compound & system & method & minimum ligand amine N–Pb bond order (Wiberg) & greatest Pb–amino N bond order (Wiberg) to the ligand & lowest Wiberg bond order from Pb to the ligand's alcohol OH & highest Wiberg bond order from Pb to the ligand's alcohol OH & Wiberg bond index for Pb–O(aqua) \\
\hline
[Pb(C$_{2}$H$_{7}$NO)$_{2}$(H$_{2}$O)]²⁺ complex in water & roughly square pyramidal, singlet, ligand bound by 2 alcohol OH and 2 amine N, protonated at coordinated alcohol O ×2; ligand, in any protonation state: ethanolamine & ωB97M-V/SMD//B3LYP-D4 with no outer waters & 0.36 & 0.40 & 0.18 & 0.21 & 0.14 \\